formula & case & method & remark & relaxed depth of the Ar that stays, relative to the highest host atom, positive downward [Å] & distance from the Ar that stays to the nearest Si atom (after relaxing) [Å] & number of the slab's bonds left broken between the atoms that remain, after relaxing & number of bonds formed anew between the slab's remaining atoms, relaxed structure \\
\hline
Si(111), with one H on each top Si atom & one impact of a neutral 25 eV Ar atom, incident along the normal, on a line that passes 1.72 Å from H 1.5 Å above the top and 1.72 Å from Si at the top, slab at 0 K & r2SCAN molecular dynamics & not checked against measurements; a longer run might end differently; one trajectory, not a mean & 3.9 & 2.55 & 1 & 2 \\